Simulation summary

c-boron nitride, C–O complex (C_B–O_N), spin-1/2 center with charge -1, near-Cs symmetry
functional: PBEsol on HSE06 geometries
net unpaired spin on all boron atoms combined: 0.14 electrons
net unpaired spin on all carbon atoms combined: 0.59 electrons
net unpaired spin on all nitrogen atoms combined: 0.21 electrons
net unpaired spin on all oxygen atoms combined: 0.06 electrons

Si (silicon), B–Se complex (B_Si–Se_Si), spin-1/2 center with charge 0, near-Cs symmetry
functional: r²SCAN on HSE06 geometries
remark: probably depends on the cell's size
net unpaired spin on all boron atoms combined: 0.09 electrons
net unpaired spin on all selenium atoms combined: 0.01 electrons
net unpaired spin on all silicon atoms combined: 0.89 electrons